Computed values

F-terminated m-HfO2(-111) (18.3 F nm⁻²), reaction Hf(acac)2* + F* + Sn(acac)2(g) → Hf(acac)3* + SnF(acac)(g) at a top Hf atom (originally bonded to 6 F; already out on the surface, 6.3 Å from its lattice site), reconstructed surface, 1.31 nm² cell / HSE06-D3(BJ)//r2SCAN+rVV10 (remark: not checked against measurements; crowded by its periodic images; the surface has many rebuilt forms, and lower ones may exist; the surface is metastable, as it has a lower form) / reaction energy of the ligand's uptake: -0.38 eV